First-principles data

- glassy SrTiO3, reaction Ti-O + NH3 → Ti-NH2 + H-O of one molecule with one Ti-O bond, at one 1.98 Å bond picked for a low transition state and for a low product, with the attacked Ti bonded to 5 O, and the leaving O to 3 Ti and 1 Sr at angles of 96°, 107° and 156° to the bond, at the transition state: r2SCAN+rVV10 (remark: a learned potential made the glass; other bonds change too; the attacked bond doesn't fully break) atoms-in-molecules (AIM) charge on the Ti undergoing attack 2.21 e, Bader charge of the leaving oxygen -1.37 e, QTAIM charge of the molecule's N atom -1.46 e, Bader charge q(H) of the transferred atom 0.54 e